DFT results

rhombohedral Sb₂Te₃, C replacing Te, on the 6c site with 3 Sb neighbours at a mean 3.00 Å
functional: r2SCAN+rVV10
distance from the C atom to its nearest neighbour, Sb (charge -2): 2.13 Å
displacement of the C atom from the lattice site (charge -2): 0.84 Å